Calculated properties

1. bilayer of WSSe (S-W-Se from the bottom) on MoSSe (S-Mo-Se from the bottom) with its upper layer shifted 5/12 of the cell's long diagonal from AbA AcA stacking, sites lettered from the bottom, anions in capitals, strained to a common lattice, AbA BaB is at 1/3: r2SCAN+rVV10 (remark: not checked against measurements) energy relative to AbA BaB stacking 9.69 meV per unit cell, interlayer spacing between the facing atomic planes 3.261 Å, electrostatic potential step (vacuum above minus below) 1416.4 mV
2. bilayer of H-MoSTe (Te-Mo-S from the bottom) on WSe2 in AbA AcA stacking, sites labeled bottom to top, uppercase for anions and lowercase for cations, strained to the same lattice parameter: DFT (LDA) (remark: not checked against measurements) energy relative to AbA BaB stacking 81.38 meV per unit cell, interlayer spacing between the facing atomic planes 3.938 Å, electrostatic potential step (vacuum above minus below) -1365.4 mV